| Crystal | Symmetry | System | Method | Remark | Result |
|---|---|---|---|---|---|
| H2 adsorbed on Al-terminated Al3Ti(110) | - | - | rev-vdW-DF2 | - | H-H bond length within the adsorbate 0.75 Å |
| Si(100)-(2×1), with one OH and one H on each dimer, and every OH on the same side of the row | - | Hf atom (bonded to 4 F, and to 2 O of the surface) of intact adsorbed HfF4, coverage 0.85 per nm² | HSE06 ΔSCF on r²SCAN+rVV10 geometries | its lab check passed, but had no case like this; its calibration, in a metal, may not carry over; less sure, as electrons probably drifted into a level that the hole pulls down; less sure for a transition metal in a compound | core-level Hf 4f7/2 binding energy (from the vacuum level of the adsorbate-free surface, calibrated to one measured line) 21.92 eV |
| bare α-Al2O3(0001) | - | ordered monolayer of the phosphonic acid C10H6F17O3P (R-PO(OH)2 → RPO3H* + H*, R = 1H,1H,2H,2H-perfluorodecyl, H* on a surface anion), 3.41 molecules per nm², 2 per cell | rev-vdW-DF2 | protons moved, so the layer isn't quite the equation's product; includes a rearrangement of the surface | number of gauche bonds in the tails 0 per cell; mean number of bonds to the surface 3 per molecule; mean bond length from the molecule's O to the surface's Al 1.89 Å |
| wurtzite-structure GaN with 33.3% of its cation sites occupied by Sc | - | (0001) film, -2% epitaxial strain, one Ga₃₂Sc₁₆N₄₈ SQS supercell | r²SCAN+rVV10 | not checked against measurements | electromechanical coupling kt² 3.8 % |
| an isolated pair of neutral H and F atoms | - | lowest electronic state found, head-on collision, by centre-of-mass energy | scalar-relativistic PBE0 | not checked against measurements | distance of closest approach (at 1 eV) 0.610 Å; distance of closest approach (at 3 eV) 0.583 Å; distance of closest approach (at 10 eV) 0.519 Å; distance of closest approach (at 30 eV) 0.4237 Å; distance of closest approach (at 100 eV) 0.2945 Å; distance of closest approach (at 300 eV) 0.1784 Å |
| HfZrO₄ | P2₁, monoclinic | point defect C(Hf), alloy with an ordered atomic arrangement | r²SCAN with HSE06 band edges + a polaron self-interaction correction | the host's gap may be too narrow; the carriers probably lie mostly on the host's atoms | transition level above valence band (+1/0) 0.98 eV; transition level below conduction band (+1/0) 4.72 eV |
| (0001)-oriented hexagonal La₂O₃ with a hydroxyl-terminated surface carrying 10.0 OH sites per nm² | - | reaction O-H* + HfCl4 → O-HfCl3* + HCl, 1.20 nm² surface unit cell | r²SCAN+rVV10 | not checked against measurements; other bonds change too; the slab has a lower form; the surface has many forms, and lower ones may exist | reaction energy (from the separated reactants to the adsorbed products) -2.73 eV; reaction energy (from the separated reactants to the separated products) -2.14 eV; desorption energy of the gaseous product 0.58 eV |
| amorphous HfO₂ film surface with an areal OH density of 6.7/nm² | - | reaction O-H* + Hf(NMe2)4 → O-Hf(NMe2)3* + HNMe2 (Hf(NMe2)4 = tetrakis(dimethylamido)hafnium) at a full inhibitor layer of benzenethiol (bound by PhSH + OH* → C6H5S* + H2O; 4.2 per nm²), surface cell area 1.19 nm², p = 10 Pa | transition-state theory on ωB97M-V//r²SCAN+rVV10 | not checked against measurements; from a constrained structure, not a true saddle; one patch of a glass that a learned potential made; with estimated vibrations | log10 of the rate constant of the reaction from the adsorbed state in s⁻¹ (250 °C) -17.5 |